DFT results

NaLi6Be4Mo9Si14N36 (space group Amm2) by r2SCAN+rVV10 => Wulff-shape surface energy Σγ_hkl A_hkl/ΣA_hkl 1.16 J/m², dominant facet family's share of the equilibrium crystal shape (ECS) area 74 %, flatness of the crystal's equilibrium form 5.21, elongation ratio of the Wulff shape 1.04, sphericity (Wulff construction) 0.59, formation energy at a particle size of 5 nm -1.043 eV atom⁻¹
CsVF3 (space group R-3m) by r2SCAN+U => Wulff-shape surface energy Σγ_hkl A_hkl/ΣA_hkl 0.41 J/m², dominant facet family's share of the equilibrium crystal shape (ECS) area 69 %, flatness of the crystal's equilibrium form 1, elongation ratio of the Wulff shape 2, sphericity (Wulff construction) 0.85, formation energy at a particle size of 5 nm -2.979 eV atom⁻¹
In3Ni6RbSb2 (space group P-3m1, #164) by r2SCAN+rVV10 => Wulff-shape surface energy Σγ_hkl A_hkl/ΣA_hkl 0.35 J/m², dominant facet family's share of the equilibrium crystal shape (ECS) area 74 %, flatness of the crystal's equilibrium form 5.54, elongation ratio of the Wulff shape 1, sphericity (Wulff construction) 0.59, formation energy at a particle size of 5 nm -0.091 eV atom⁻¹
Fe14SbSn9 (space group Amm2, #38) by r2SCAN (remark: with most of the surface rearranged) => Wulff-shape surface energy Σγ_hkl A_hkl/ΣA_hkl 0.56 J/m², dominant facet family's share of the equilibrium crystal shape (ECS) area 52 %, flatness of the crystal's equilibrium form 1.26, elongation ratio of the Wulff shape 2.01, sphericity (Wulff construction) 0.83, formation energy at a particle size of 5 nm 0.270 eV atom⁻¹
Ba4O19Ta6 (space group I23, #197) by r2SCAN (remark: with most of the surface rearranged) => Wulff-shape surface energy Σγ_hkl A_hkl/ΣA_hkl 0.97 J/m², flatness of the crystal's equilibrium form 1, elongation ratio of the Wulff shape 1, sphericity (Wulff construction) 0.97, formation energy at a particle size of 5 nm -3.139 eV atom⁻¹
Mg3NiNb2O9 (space group P321) by r2SCAN => Wulff-shape surface energy Σγ_hkl A_hkl/ΣA_hkl 1.26 J/m², dominant facet family's share of the equilibrium crystal shape (ECS) area 46 %, flatness of the crystal's equilibrium form 1.05, elongation ratio of the Wulff shape 1, sphericity (Wulff construction) 0.92, formation energy at a particle size of 5 nm -2.634 eV atom⁻¹
As2CaSn2 (space group R-3m, #166) by r2SCAN+rVV10 => Wulff-shape surface energy Σγ_hkl A_hkl/ΣA_hkl 0.46 J/m², dominant facet family's share of the equilibrium crystal shape (ECS) area 46 %, flatness of the crystal's equilibrium form 1.53, elongation ratio of the Wulff shape 1, sphericity (Wulff construction) 0.84, formation energy at a particle size of 5 nm -0.525 eV atom⁻¹
Ge2HfSbTeZr (space group P4/nmm, #129) by r2SCAN+rVV10 => Wulff-shape surface energy Σγ_hkl A_hkl/ΣA_hkl 0.65 J/m², dominant facet family's share of the equilibrium crystal shape (ECS) area 66 %, flatness of the crystal's equilibrium form 4.03, elongation ratio of the Wulff shape 1, sphericity (Wulff construction) 0.68, formation energy at a particle size of 5 nm -0.579 eV atom⁻¹